{"compound": "cubic Ir", "space_group": "Fm-3m", "system": "S interstitial defect, ground-state configuration, S adjacent to 6 Ir", "method": "DFT-r2SCAN", "d_min(S-Ir) [Å]": 2.17, "distance from S to the nearest ideal Ir lattice site [Å]": 1.93}